Calculated properties

When LaPt$_2$GeSb [P2$_1$/m] is calculated with r²SCAN, the quadrupole coupling size (Ge) is 28.6 MHz, the highest NQR line (Ge) is 4.75 MHz, the field gradient Vzz (Sb) is 4.36 ×10²¹ V/m², the field gradient's asymmetry (Sb) is 0.17, the quadrupole coupling size (Sb) is 57.2 MHz and the highest NQR line (Sb) is 17.1 MHz. We ran r2SCAN+U on weberite Na$_2$NiCrF$_7$ and found that its quadrupole coupling size (Cr) is 5.62 MHz and its highest NQR line (Cr) is 2.86 MHz.